r2SCANh predicts that NiGe2F6 [Pa-3] has a theoretical VBM–CBM gap of 4.9 eV.

HSE predicts that Na4Mg3ZnH12 [P-1] has a theoretical VBM–CBM gap of 3.1 eV.